Computed values

Mo3Al [No. 123] by PET-MAD-S 1.6 (machine-learned potential) -> elastic stiffness c44 57.92 GPa, isotropic Poisson ratio (VRH) 0.353, vL (polycrystal) 5.709 km/s, vt (polycrystal) 2.720 km/s, elastic Debye temperature θD 367.1 K